With DFT (r2SCAN), we obtain for Y3Sc2Rh3 (No. 63) an EFG tensor eigenvalue V_zz for Sc of 0.74 ×10²¹ V/m², a scandium electric field gradient (EFG) asymmetry parameter of 0.81, a Sc quadrupolar coupling constant C_Q (absolute value) of 3.95 MHz and a frequency of the uppermost Sc NQR line of 0.786 MHz.
Calculations on C19H15N3O2 (P-1) with r2SCAN+rVV10 yield a N 2p electron count per atom (filled states) of 3.6 and a N 2p-band center vs. VBM (occupied states) of -4.34 eV.
Calculations on K2SeCl2F4 (No. 139) with DFT (r2SCAN) yield a density of states effective mass for electrons of 5.5 m_e, an effective conduction band density of states (300 K) of 3.3e+20 cm⁻³, a ΔE to next CB of 1.64 eV, an effective mass of holes of 2.6 m_e, a valence band DOS mass of 4.4 m_e and a hole effective density of states (Nv) at room temperature of 2.3e+20 cm⁻³.
With DFT (r2SCAN), we obtain for AgBi3O6 (No. 14) an EFG tensor eigenvalue V_zz for Ag of -8.19 ×10²¹ V/m² and a silver electric field gradient (EFG) asymmetry parameter of 0.93.
Calculations on Zn2P2S6 (No. 12) with r2SCAN+rVV10 yield a calculated min. direct gap of 2.82 eV.
With DFT (r2SCAN), we obtain for V4Ge2CN (P-3m1) (remark: metallic, and in good metals electrons carry most of the heat) a Pugh ratio (K/G) of 1.59, a speed of sound (longitudinal) of 6.53 km s⁻¹, a transverse elastic wave velocity v_t of 3.82 km s⁻¹, a mean sound velocity v_m of 4.23 km s⁻¹, a Debye temperature T_D of 554 K and a minimum lattice thermal conductivity κ_min of 1.5 W m⁻¹ K⁻¹.
With DFT (r2SCAN), we obtain for Mo5B6 (Cmmm) an incompressibility of 324 GPa.
Calculations on Y4AuSe3 (No. 65) with DFT (r2SCAN) yield a modulus of rigidity (G) of 36.8 GPa, an E of 94.6 GPa, a Poisson's ratio of 0.29, a volumetric mass density of 6.64 g cm⁻³, a bulk modulus −V(∂P/∂V) of 73.3 GPa and a universal anisotropy index A^U of 1.3.
With DFT (r2SCAN), we obtain for CaTa3S6 (No. 193) a density of states at the Fermi level of 0.34 per eV per atom.
Calculations on Ca6Au2Sn7 (No. 12) with DFT (r2SCAN) yield an E_form of -0.70 eV atom⁻¹.
Calculations on LiMnO(AsO4) (No. 2) with r2SCAN+U yield a density of states effective mass for electrons of 4.3 m_e, an effective conduction band density of states (300 K) of 2.3e+20 cm⁻³, an energy separation to the next conduction band of the same spin of 0.12 eV, an effective mass of holes of 4.3 m_e, a valence band DOS mass of 9.6 m_e and a hole effective density of states (Nv) at room temperature of 7.5e+20 cm⁻³.
Calculations on ordered Cs0.5K0.5I (No. 166) with r2SCAN shifted to the HSE06 gap + spin-orbit coupling yield an ordinary refractive index at 589 nm of 1.75 and an index of refraction for c-polarized light (589 nm) of 1.76.